First-principles data

1. PuMn₂Si₂ (space group I4/mmm, No. 139): DFT-HSE06 D(E) averaged from about 0.2 eV below to about 0.2 eV above EF 0.386 states/eV per atom, spin polarization near the Fermi level -6.13 %, largest single-site spin moment (m_max) 4.687 Bohr magnetons
2. TaMo2Si6 (space group C222), neutral Mo vacancy, 36-atom cell, from the pure elements: DFT-r2SCAN formation energy 3.31 eV
3. Ag₆InAl (space group P4/mmm, No. 123), neutral Ag monovacancy (next to 8 Ag and 4 Al), calculated in a cell of 32 atoms: OFR2 D(E) averaged from about 0.4 eV below to about 0.4 eV above EF 0.327 states/eV per atom
4. In₂TeSe (space group Cm, No. 8), 2D form, number of layers: 1: r2SCAN+D3(BJ) calculated direct band gap 2.180 eV
5. La₃YTe₄O₄ (space group C2, No. 5): r2SCAN+rVV10 (remark: doubtful: it includes the strain energy of another functional's geometry) E_f -2.63 eV per atom
6. ZrTa₃Al₂C₂(112̄0) slab (space group P3m1, No. 156), 7.8 Å thick: DFT-HSE06 workfunction 3.40 eV
7. Ag₅Ge₂O₆ (space group P3̄1m, No. 162): AM05 D(E) averaged from about 0.4 eV below to about 0.4 eV above EF 0.136 states/eV per atom
8. Cd₄Se₃Te (space group Pc, No. 7), S replacing Se (site 1 of 3), 1-in-12 replacement: DFT-r2SCAN energy of substitution -0.06 eV
9. La₂Ni₄AgP₃ (space group P4̄m2, No. 115), neutral Ni monovacancy (site 1 of 3), vs. pure elements, 30 atoms/cell: DFT-PBEsol formation energy 0.88 eV
10. Fe (space group R-3m), (0001) surface, 7.7 Å film: DFT-HSE06 (remark: doubtful) workfunction 4.94 eV [measured: Fe (Im-3m): work function = 4.7 eV (approximate)]
11. Y6In2N (space group Fm-3m), Tl substituting for In, 1 in 8: r2SCAN+SOC (remark: doubtful) D(E) averaged from about 0.4 eV below to about 0.4 eV above EF 0.745 states/eV per atom
12. Ag6Al (space group R-3), (11-20) surface, 7.6 Å film: DFT-r2SCAN workfunction 4.10 eV